Calculated properties

NbCo2Cu in I4/mmm, no. 139, using the MoCo2Cu cell parameters by DFT (PBEsol) => average nearest-neighbor distance ⟨dNN⟩ 2.506 Å, average nearest-neighbor distance at the 12-coordinate Nb site 2.536 Å
ordered Cs1.5Rb1.5Bi in P3m1, no. 156, under biaxial strain of +1.6% in the (0001) plane, other dimensions fixed by hybrid DFT (HSE06) => average nearest-neighbor distance ⟨dNN⟩ 3.905 Å, shortest Cs–neighbor distance in the first coordination shell 3.942 Å, maximum first-shell bond length around cesium 4.367 Å
Cs2AgBiBr6 in Fm-3m, +2.4% biaxial strain in the (001) plane, other dimensions held by DFT (PBEsol) => average nearest-neighbor distance ⟨dNN⟩ 3.048 Å, shortest Ag–neighbor distance in the first coordination shell 2.734 Å, maximum first-shell bond length around silver 2.853 Å
Pb2Ge3HgTe6 in C2/m, on the lattice of Pb2Sn3HgTe6 by DFT (r2SCAN) => average nearest-neighbor distance ⟨dNN⟩ 3.035 Å, average nearest-neighbor distance at the 6-coordinate Ge site 3.104 Å
ordered BaHf0.5Zr0.5F6 in C222, no. 21, under biaxial strain of +1.5% in the (100) plane, other dimensions fixed by hybrid DFT (HSE06) => average nearest-neighbor distance ⟨dNN⟩ 2.159 Å, shortest Zr–neighbor distance in the first coordination shell 2.042 Å, maximum first-shell bond length around zirconium 2.239 Å
YIrIn in C2/m, on the lattice of YCoIn by DFT (r2SCAN) => average nearest-neighbor distance ⟨dNN⟩ 2.646 Å, average nearest-neighbor distance at the 9-coordinate Ir site 2.755 Å
BaSrIn2P2 in P-3m1, on the lattice of BaSrAg2P2 by DFT (r2SCAN) => average nearest-neighbor distance ⟨dNN⟩ 2.843 Å, average nearest-neighbor distance at the 3-coordinate In site 2.718 Å
L10 iron platinum in P4/mmm, no. 123, [110]–[001] shear strain: +1.5% by DFT (r2SCAN) => average nearest-neighbor distance ⟨dNN⟩ 2.665 Å, shortest Fe–neighbor distance in the first coordination shell 2.665 Å, maximum first-shell bond length around iron 2.729 Å
InGaPSb in P2221, on the lattice of InAlPSb by DFT (r2SCAN) => average nearest-neighbor distance ⟨dNN⟩ 2.532 Å, average nearest-neighbor distance at the 4-coordinate Ga site 2.543 Å
C14H8Hg2I4S6 in P-1, +2.25% biaxial strain in the (001) plane, other dimensions held by HSE06+D3 => average nearest-neighbor distance ⟨dNN⟩ 1.535 Å, shortest Hg–neighbor distance in the first coordination shell 2.543 Å, maximum first-shell bond length around mercury 2.876 Å
Ge4SeTe3 in Pm, +1.6% uniaxial strain along [100], other dimensions held by r2SCAN+rVV10 => average nearest-neighbor distance ⟨dNN⟩ 2.739 Å, shortest Te–neighbor distance in the first coordination shell 2.795 Å, maximum first-shell bond length around tellurium 3.300 Å
AuScTe2 in I-42d, no. 122, using the AgScTe2 cell parameters by hybrid DFT (HSE06) => average nearest-neighbor distance ⟨dNN⟩ 2.807 Å, average nearest-neighbor distance at the 4-coordinate Au site 2.800 Å
NbGeC2 in P3m1, no. 156, using the NbSiC2 cell parameters by DFT (r2SCAN) => average nearest-neighbor distance ⟨dNN⟩ 1.978 Å, average nearest-neighbor distance at the 4-coordinate Ge site 1.957 Å
Co3Pd2Si5 in P4/mmm, no. 123, using the Co3Ni2Si5 cell parameters by DFT (r2SCAN) => average nearest-neighbor distance ⟨dNN⟩ 2.380 Å, average nearest-neighbor distance at the 8-coordinate Pd site 2.541 Å
36H-silicon carbide, under biaxial strain of +1% in the (0001) plane, other dimensions fixed by DFT (PBEsol) => average nearest-neighbor distance ⟨dNN⟩ 1.895 Å, shortest Si–neighbor distance in the first coordination shell 1.893 Å, maximum first-shell bond length around silicon 1.902 Å
ZnAc2O4 in I4/mmm, no. 139, under biaxial strain of +1% in the (001) plane, other dimensions fixed by hybrid DFT (HSE06) => average nearest-neighbor distance ⟨dNN⟩ 2.231 Å, shortest O–neighbor distance in the first coordination shell 2.000 Å, maximum first-shell bond length around oxygen 2.448 Å
CsCd4Bi3 in P4/mmm, no. 123, +2.4% uniaxial deformation along [110], cell otherwise fixed by DFT (r2SCAN) => average nearest-neighbor distance ⟨dNN⟩ 3.133 Å, shortest Cd–neighbor distance in the first coordination shell 2.976 Å, maximum first-shell bond length around cadmium 3.831 Å
Au2Ag3 in Immm, no. 71, [010]–[100] shear strain: +3.6% by DFT (r2SCAN) => average nearest-neighbor distance ⟨dNN⟩ 2.873 Å, shortest Ag–neighbor distance in the first coordination shell 2.872 Å, maximum first-shell bond length around silver 2.957 Å
Rb2NaBi in P63/mmc, no. 194, using the K2NaBi cell parameters by hybrid DFT (HSE06) => average nearest-neighbor distance ⟨dNN⟩ 3.510 Å, average nearest-neighbor distance at the 11-coordinate Rb site 3.787 Å
FeB (iron monoboride) in Pnma, no. 62, ↑↓↑↓ spin order by DFT (PBEsol) => average nearest-neighbor distance ⟨dNN⟩ 1.955 Å
NiPtAl2 in P4/mmm, no. 123, [100]–[001] shear strain: +4.5% by DFT (r2SCAN) => average nearest-neighbor distance ⟨dNN⟩ 2.528 Å, shortest Ni–neighbor distance in the first coordination shell 2.528 Å, maximum first-shell bond length around nickel 3.204 Å
Mg2ScCrO6 in C2/m, no. 12, using the Mg2ScMoO6 cell parameters by DFT (r2SCAN) => average nearest-neighbor distance ⟨dNN⟩ 1.956 Å, average nearest-neighbor distance at the 6-coordinate Cr site 1.908 Å
LuIrAl in P-62m, no. 189, using the UIrAl cell parameters by DFT (PBEsol) => average nearest-neighbor distance ⟨dNN⟩ 2.686 Å, average nearest-neighbor distance at the 15-coordinate Lu site 3.168 Å
InTeCl in C2/m, on the lattice of RhTeCl by r2SCAN+rVV10 => average nearest-neighbor distance ⟨dNN⟩ 2.625 Å, average nearest-neighbor distance at the 6-coordinate In site 2.718 Å
BaMgYTaO6 in F-43m, no. 216, using the BaMgLaTaO6 cell parameters by hybrid DFT (HSE06) => average nearest-neighbor distance ⟨dNN⟩ 2.154 Å, average nearest-neighbor distance at the 12-coordinate Y site 2.841 Å
HfVSb in I4/mmm, no. 139, under biaxial strain of +1% in the (110) plane, other dimensions fixed by DFT (r2SCAN) => average nearest-neighbor distance ⟨dNN⟩ 2.815 Å, shortest Sb–neighbor distance in the first coordination shell 2.782 Å, maximum first-shell bond length around antimony 2.960 Å
V12PbAs3 in Fm-3, no. 202, using the V12GeAs3 cell parameters by DFT (r2SCAN) => average nearest-neighbor distance ⟨dNN⟩ 2.383 Å, average nearest-neighbor distance at the 12-coordinate Pb site 2.717 Å
ordered Pb2MgSe2.5Te0.5 in P-3m1, no. 164, using the Pb4Cd2Se5Te cell parameters by DFT (r2SCAN) => average nearest-neighbor distance ⟨dNN⟩ 3.004 Å, average nearest-neighbor distance at the 6-coordinate Mg site 2.940 Å
Sr2LuNbO6 in C2/m, no. 12, using the Sr2LaNbO6 cell parameters by hybrid DFT (HSE06) => average nearest-neighbor distance ⟨dNN⟩ 2.176 Å, average nearest-neighbor distance at the 6-coordinate Lu site 2.275 Å
ordered Mg0.25Zn0.75Se in C2/m, no. 12, using the MgCd3Se4 cell parameters by hybrid DFT (HSE06) => average nearest-neighbor distance ⟨dNN⟩ 2.500 Å, average nearest-neighbor distance at the 6-coordinate Zn site 2.837 Å
ordered In0.125Ga0.875Te0.375Se0.625 in P3m1, no. 156, under biaxial strain of +3% in the (0001) plane, other dimensions fixed by HSE06+D3 => average nearest-neighbor distance ⟨dNN⟩ 2.545 Å, shortest Se–neighbor distance in the first coordination shell 2.541 Å, maximum first-shell bond length around selenium 2.548 Å
Sc2InS in R3m, no. 160, [0001]–[1-100] shear strain: +3.38% by DFT (r2SCAN) => average nearest-neighbor distance ⟨dNN⟩ 2.657 Å, shortest In–neighbor distance in the first coordination shell 3.053 Å, maximum first-shell bond length around indium 3.180 Å